Calculated properties

[r2SCAN+rVV10] organosilicate glass (SiCOH) with CH3/Si = 2/3 (Si27C18O45H54 model), reaction Si-O + HF → Si-F + H-O of one molecule with one Si-O bond, at one 1.64 Å bond picked for a low product, with the attacked Si bonded to 3 O and 1 C, and the leaving O to 2 Si at an angle of 134° to the bond, at the transition state (remark: the glass is a bond-switching model): partial-Hessian imaginary frequency (remaining host atoms fixed) = 314 1/cm, r(Si_attacked–O_leaving) = 1.80 Å, distance of the molecule's fluorine atom from the attacked silicon atom = 2.02 Å, F–H distance (F from the molecule, H the transferred atom) = 1.27 Å, O(leaving)–H(transferred) distance = 1.10 Å
[r2SCAN+rVV10] amorphous phase of HfSiO4, reaction Si-O + H2 → Si-H + H-O of one molecule with one Si-O bond, one 1.61 Å bond taken as typical, in a 136° Si–O–Si linkage with 4 O on the attacked Si and 2 Si on the leaving-group O, on reaching the transition state (remark: a learned potential made the glass; the highest of 2 saddles; the attacked bond doesn't fully break; a higher saddle may lie on the way): partial-Hessian imaginary frequency (remaining host atoms fixed) = 833 1/cm, r(Si_attacked–O_leaving) = 1.83 Å, interatomic distance from the attacked Si center to the attacking H of the reacting molecule = 1.66 Å, attacking hydrogen–transferred hydrogen separation = 1.23 Å, O(leaving)–H(transferred) distance = 1.09 Å
[r2SCAN+rVV10] OH-containing amorphous SiO2 (OH/Si molar ratio 1/6, cell composition Si36O75H6), reaction Si-OH + HF → Si-F + H2O of one molecule with one Si-OH bond, at one 1.61 Å bond picked as typical, with the attacked Si bonded to 4 O, and the leaving O to 1 H and 1 Si at an angle of 124° to the bond, at the transition state (remark: the glass is a bond-switching model; the highest of 2 saddles): partial-Hessian imaginary frequency (remaining host atoms fixed) = 412 1/cm, r(Si_attacked–O_leaving) = 1.76 Å, distance of the molecule's fluorine atom from the attacked silicon atom = 2.03 Å, F–H distance (F from the molecule, H the transferred atom) = 1.30 Å, O(leaving)–H(transferred) distance = 1.09 Å
[r2SCAN+rVV10] methylated silica glass (SiCOH) with equal numbers of methyl groups and Si atoms (simulation cell Si22C22O33H66), reaction Si-CH3 + H2O → Si-OH + CH4 of one molecule with one Si-CH3 bond, in the TS for one 1.85 Å bond picked for low TS energy, with 2 O and 2 C on the attacked Si and 3 H and 1 Si on the leaving C, whose other bonds make 111°, 111° and 113° with the reacting bond (remark: the glass is a bond-switching model): partial-Hessian imaginary frequency (remaining host atoms fixed) = 951 1/cm, r(Si_attacked–C_leaving) = 2.17 Å, distance of the molecule's oxygen atom from the attacked silicon atom = 1.89 Å, O–H distance (O from the molecule, H the transferred atom) = 1.31 Å, C(leaving)–H(transferred) distance = 1.29 Å
[r2SCAN+rVV10] Si32C16O48H32 supercell representing OSG (SiCOH) with one CH2 bridge per three oxygen bridges, reaction Si-O + H2 → Si-H + H-O of one molecule with one Si-O bond, in the TS for cleavage of one 1.63 Å bond selected for a low saddle-point energy, between the attacked Si (bonded to 3 O, 1 C) and the leaving O (bonded to 2 Si, bond angle 127°) (remark: the glass is a bond-switching model; the highest of 2 saddles): partial-Hessian imaginary frequency (remaining host atoms fixed) = 941 1/cm, r(Si_attacked–O_leaving) = 1.80 Å, interatomic distance from the attacked Si center to the attacking H of the reacting molecule = 1.73 Å, attacking hydrogen–transferred hydrogen separation = 1.24 Å, O(leaving)–H(transferred) distance = 1.08 Å
[r2SCAN+rVV10] amorphous SiOCN with 11 at.% H (Si40O40N18C10H14 model), reaction Si-N + HF → Si-F + H-N of one molecule with one Si-N bond, at one 1.72 Å bond picked as typical, with the attacked Si bonded to 2 O and 2 N, and the leaving N to 3 Si at angles of 122° and 127° to the bond, at the transition state (remark: the glass is a bond-switching model; the attacked bond doesn't fully break): partial-Hessian imaginary frequency (remaining host atoms fixed) = 652 1/cm, r(Si_attacked–N_leaving) = 1.83 Å, distance of the molecule's fluorine atom from the attacked silicon atom = 2.15 Å, F–H distance (F from the molecule, H the transferred atom) = 1.30 Å, N(leaving)–H(transferred) distance = 1.19 Å
[r2SCAN+rVV10] hydrogenated amorphous silicon carbon nitride (SiCN:H) with 39 at.% H (model composition Si36N22C28H54), reaction Si-H + HF → Si-F + H2 of one molecule with one Si-H bond, at one 1.5 Å bond picked for a low transition state, with the attacked Si bonded to 1 H, 2 N and 1 C, and the leaving H to 1 Si, at the transition state (remark: the glass is a bond-switching model; the highest of 2 saddles): partial-Hessian imaginary frequency (remaining host atoms fixed) = 205 1/cm, r(Si_attacked–H_leaving) = 2.70 Å, distance of the molecule's fluorine atom from the attacked silicon atom = 3.78 Å, F–H distance (F from the molecule, H the transferred atom) = 2.10 Å, H···H separation (leaving atom to transferred atom) = 0.76 Å
[r2SCAN+rVV10] amorphous phase of GeO2, reaction Ge-O + H2 → Ge-H + H-O of one molecule with one Ge-O bond, one 1.75 Å bond taken as typical, in a 132° Ge–O–Ge linkage with 4 O on the attacked Ge and 2 Ge on the leaving-group O, on reaching the transition state (remark: a learned potential made the glass; reducing the cations instead may be far more favourable): partial-Hessian imaginary frequency (remaining host atoms fixed) = 1247 1/cm, r(Ge_attacked–O_leaving) = 1.90 Å, interatomic distance from the attacked Ge center to the attacking H of the reacting molecule = 1.82 Å, attacking hydrogen–transferred hydrogen separation = 1.01 Å, O(leaving)–H(transferred) distance = 1.24 Å
[r2SCAN+rVV10] amorphous SiC:H with a hydrogen content of 42 at.% (simulation cell Si40C44H60), reaction Si-C + H2 → Si-H + H-C of one molecule with one Si-C bond, at one 1.94 Å bond picked for a low transition state, with the attacked Si bonded to 3 C and 1 Si, and the leaving C to 1 H and 3 Si at angles of 105°, 111° and 112° to the bond, at the transition state (remark: the glass is a bond-switching model; other bonds change too): partial-Hessian imaginary frequency (remaining host atoms fixed) = 1233 1/cm, r(Si_attacked–C_leaving) = 2.31 Å, interatomic distance from the attacked Si center to the attacking H of the reacting molecule = 1.69 Å, attacking hydrogen–transferred hydrogen separation = 0.97 Å, C(leaving)–H(transferred) distance = 1.55 Å
[r2SCAN+rVV10] amorphous phase of InGaZnO4, reaction Ga-O + H2 → Ga-H + H-O of one molecule with one Ga-O bond, at one 1.84 Å bond picked for a low product, with the attacked Ga bonded to 4 O, and the leaving O to 2 Ga and 1 Zn at angles of 89° and 96° to the bond, at the transition state (remark: a learned potential made the glass; reducing the cations instead may be far more favourable; leaves out any barrier to the bond's final parting): partial-Hessian imaginary frequency (remaining host atoms fixed) = 1186 1/cm, r(Ga_attacked–O_leaving) = 1.96 Å, interatomic distance from the attacked Ga center to the attacking H of the reacting molecule = 1.94 Å, attacking hydrogen–transferred hydrogen separation = 1.00 Å, O(leaving)–H(transferred) distance = 1.25 Å
[r2SCAN+rVV10] amorphous silicon oxyfluoride (SiOF) whose F atomic fraction is 7% (represented by Si36F8O68), reaction Si-F + H2 → Si-H + HF of one molecule with one Si-F bond, at one 1.58 Å bond picked as typical, with the attacked Si bonded to F at 1.58, O at 1.60, O at 1.61 and O at 1.61 Å, and the leaving F to 1 Si, at the transition state (remark: the glass is a bond-switching model): partial-Hessian imaginary frequency (remaining host atoms fixed) = 739 1/cm, r(Si_attacked–F_leaving) = 2.04 Å, interatomic distance from the attacked Si center to the attacking H of the reacting molecule = 1.60 Å, attacking hydrogen–transferred hydrogen separation = 1.01 Å, F(leaving)–H(transferred) distance = 1.15 Å
[r2SCAN+rVV10] amorphous AlN, reaction Al-N + NH3 → Al-NH2 + H-N of one molecule with one Al-N bond, at one 1.9 Å bond picked as typical, with the attacked Al bonded to 4 N, and the leaving N to 4 Al at angles of 112°, 116° and 121° to the bond, at the transition state (remark: a learned potential made the glass; other bonds change too; the attacked bond doesn't fully break): partial-Hessian imaginary frequency (remaining host atoms fixed) = 450 1/cm, r(Al_attacked–N_leaving) = 4.16 Å, distance of the molecule's nitrogen atom from the attacked aluminum atom = 1.84 Å, N–H distance (N from the molecule, H the transferred atom) = 1.25 Å, N(leaving)–H(transferred) distance = 1.22 Å